ReOF₄ (#15), (001) facet, F (out of ReF₂) termination above O, F, Re, 2 F, F, F, ReF (out of ReF₂), F, O, O, F, ReF₂, O, F, F, Re, F, 2 F, 2 F, F, Re, F, F, O, ReF₂ and F, from the bulk band edges by HSE06 → E_vac − E_CBM 4.98 eV
IOF3 (P212121), (011) surface, ending in F over F and F, from the bulk band edges by r²SCAN+rVV10 → E_vac − E_CBM 4.43 eV
double perovskite Ba₂InSbO₆, (110) facet, 2 O termination above Ba₂InSbO₂, from the bulk band edges by r2SCAN → E_vac − E_CBM 4.74 eV
BiMnS₂Cl (#62), (101) facet, Cl termination above S, from the bulk band edges by HSE06 → E_vac − E_CBM 3.80 eV
BaZnS₂ (#62), (101) facet, Zn termination above Ba, from the bulk band edges by HSE06 → E_vac − E_CBM 2.48 eV
Mg₃BN₃ (#123), (110) facet, Mg₃BN₃ termination above Mg₃BN₃, from the bulk band edges by r2SCAN → E_vac − E_CBM 2.82 eV
Ba4InIrO8 (Cmmm), (010) surface, ending in O over Ba2O, from the bulk band edges by r2SCAN → E_vac − E_CBM 2.23 eV
Na₅MnO₄ (#31), (010) facet, 2 Na termination above Na, from the bulk band edges by r²SCAN+U → E_vac − E_CBM 0.77 eV
Cs₂PaF₇ (#15), (201̄) facet, F termination above F, from the bulk band edges by r2SCAN → E_vac − E_CBM 4.02 eV
FeAl3 (P42/mnm), (101) surface, ending in half a plane of Al over Fe, from the bulk band edges by HSE06 → E_vac − E_CBM 4.09 eV
Ga₂AlAsTe₃ (#8), (010) facet, Ga₂AlAsTe₃ termination above Ga₂AlAsTe₃, from the bulk band edges by HSE06 → E_vac − E_CBM 4.04 eV
CaFe2Ti2(PO4)6 (R3), (01-12) surface, ending in CaO (out of CaO3) over O, from the bulk band edges by HSE06 → E_vac − E_CBM 7.03 eV
BaSrTi₂O₆ (#123), (001) facet, TiO₂ termination above SrO, from the bulk band edges by HSE06 → E_vac − E_CBM 3.97 eV
Rb2Pt(CN)4 (Imma), (100) surface, ending in half a plane of Rb over N, from the bulk band edges by r2SCAN → E_vac − E_CBM 2.20 eV
Zn₂Sn₂SbAs₃ (#5), (001) facet, a half-occupied layer of Sb termination above Zn, from the bulk band edges by r²SCAN+rVV10 → E_vac − E_CBM 4.38 eV
Y₃CuO₆ (#2), (11̄0) facet, O termination above O and O, from the bulk band edges by r2SCAN → E_vac − E_CBM 5.17 eV
orthorhombic YF₃, (001) facet, 2 F termination above F, from the bulk band edges by r2SCAN → E_vac − E_CBM 0.30 eV
Sc₂Te₃ (#70), (103) facet, Sc₂Te₃ termination above Sc₂Te₃, from the bulk band edges by r²SCAN+rVV10 → E_vac − E_CBM 4.65 eV
Zn2Sn2Sb3P (C2), (001) surface, ending in half a plane of Sb over Zn, from the bulk band edges by r²SCAN+rVV10 → E_vac − E_CBM 4.24 eV
ordered Cd₀.₂Zn₀.₈S (#156), (101̄0) facet, Zn₅S₅ termination above Cd₂Zn₃S₅, from the bulk band edges by HSE06 → E_vac − E_CBM 3.94 eV
K₂CoCl₄ (#14), (001) facet, K termination above Cl, from the bulk band edges by r²SCAN+U+rVV10 → E_vac − E_CBM 2.24 eV
Y₂CS (#166), (011̄2) facet, Y termination above CS, from the bulk band edges by r2SCAN (remark: The ionisation energy lies outside the usual range, so it may be wrong) → E_vac − E_CBM 1.65 eV
SrMgF₄ (#63), (100) facet, SrMgF₄ termination above SrMgF₄, from the bulk band edges by HSE06 → E_vac − E_CBM -0.07 eV
FeV₂Se₄ (#8), (201̄) facet, Se termination above Se and Fe, from the bulk band edges by HSE06 → E_vac − E_CBM 5.38 eV
pyrochlore-type Sc₂Si₂O₇, (110) facet, a half-occupied layer of ScSi termination above 2 O, from the bulk band edges by r2SCAN → E_vac − E_CBM 2.47 eV
Rb2C6O4Br2·2H2O (P21/c), (101) surface, ending in Br over half a plane of H and O, from the bulk band edges by r²SCAN+rVV10 → E_vac − E_CBM 3.54 eV
Ba2LaInSe4 (P2/m), (10-1) surface, ending in half a plane of BaIn over Se, from the bulk band edges by r²SCAN+rVV10 → E_vac − E_CBM 3.24 eV
AgCd2GaTe4 (I-42m), (110) surface, ending in Te over 2 Cd, from the bulk band edges by HSE06 → E_vac − E_CBM 4.21 eV
CrF₃ (#167), (112̄0) facet, 2 F termination above F, from the bulk band edges by HSE06 → E_vac − E_CBM 4.91 eV
BaBiBS₄ (#12), (100) facet, S termination above Bi, from the bulk band edges by HSE06 → E_vac − E_CBM 3.08 eV
Cs₂MnV₂O₆Br₂ (#35), (010) facet, MnBr₂ termination above O, from the bulk band edges by r²SCAN+U → E_vac − E_CBM 5.06 eV
Sr₃BCNCl₂ (#62), (201) facet, SrCl (out of Sr₂CCl) termination above N, SrB, SrC (out of Sr₂CCl) and CCl, from the bulk band edges by r2SCAN → E_vac − E_CBM 0.76 eV